DFT results

compound & case & method & remark & log10 θeq of the intact molecule at 250 °C, neglecting reactions \\
\hline
OH- and NH-terminated β-Si3N4(0001) (6.0 OH/nm², 6.0 NH/nm²) & tricarbonyl(trimethylenemethane)ruthenium adsorbed on a full inhibitor layer of (dimethylamino)trimethylsilane (bound by SiMe3(NMe2) + H* → SiC3H9* + C2H7N; 2.0 per nm²), less one molecule per cell,, surface cell area 1.50 nm², p = 10 Pa & transition-state theory on rev-vdW-DF2//r2SCAN+rVV10 & not checked against measurements; the slab has a lower form; with estimated vibrations & -9.0 \\
amorphous SiO2 with 4.1 OH per nm² & HfI4 adsorbed on a full inhibitor layer of acetic acid (bound by AcOH + OH* → C2H3O2* + H2O; 3.4 per nm²), less one molecule per cell,, 1.45 nm² cell, gas at 10 Pa & transition-state theory on ωB97M-V//r2SCAN+rVV10 & not checked against measurements; one patch of a glass that a learned potential made; the slab has a lower form; with estimated vibrations & 0.0 \\
OH-terminated amorphous HfO2 (6.7 OH nm⁻²) & methoxo(methyl)bis(methylcyclopentadienyl)hafnium adsorbed on a full inhibitor layer of trimethoxy(propyl)silane (bound by Si(nPr)(OMe)3 + H* → SiC5H13O2* + CH4O; 2.5 per nm²), less one molecule per cell,, surface cell area 1.19 nm², p = 10 Pa & transition-state theory on optB88-vdW//r2SCAN+rVV10 & not checked against measurements; one patch of a glass that a learned potential made; with estimated vibrations & -2.6 \\
bare W(110) & (cyclopentadienyl)trimethoxohafnium adsorbed on a full inhibitor layer of acetic acid (bound by AcOH → C2H3O2* + ½ H2; 7.4 per nm²), less one molecule per cell,, 1.48 nm² cell, gas at 10 Pa & transition-state theory on r2SCAN+rVV10 & not checked against measurements; with estimated vibrations & -11.1 \\
clean Mo(110) surface & tricarbonyl(cycloheptatriene)molybdenum adsorbed on a full inhibitor layer of ethanol (bound by EtOH → C2H5O* + ½ H2; 5.9 per nm²), less one molecule per cell,, surface cell area 1.54 nm², p = 10 Pa & transition-state theory on rev-vdW-DF2//r2SCAN+rVV10 & not checked against measurements; it binds more strongly between the inhibitors; the reference layer relaxed to a lower form; with estimated vibrations & -10.1 \\
clean Ru(0001) surface & (cyclopentadienyl)tris(dimethylamido)hafnium adsorbed on a full inhibitor layer of butanethiol (bound by BuSH → C4H9S* + ½ H2; 5.7 per nm²), surface cell area 1.57 nm², p = 10 Pa & transition-state theory on optB88-vdW//r2SCAN+rVV10 & not checked against measurements; with estimated vibrations & -7.4 \\
bare TiN(100) slab & (2,4-dimethylpentadienyl)(ethylcyclopentadienyl)ruthenium adsorbed on a full inhibitor layer of pyridine (bound by pyridine → C5H4N* + ½ H2; 4.5 per nm²), surface cell area 1.78 nm², p = 10 Pa & transition-state theory on r2SCAN+rVV10 & not checked against measurements; with estimated vibrations & -9.7 \\
OH-terminated amorphous Al2O3 (7.2 OH nm⁻²) & pentakis(dimethylamido)tantalum adsorbed, surface cell area 1.11 nm², p = 10 Pa & transition-state theory on ωB97M-V//r2SCAN+rVV10 & not checked against measurements; crowded by its periodic images; includes a rearrangement of the surface; one patch of a glass that a learned potential made; the slab has a lower form & -1.6 \\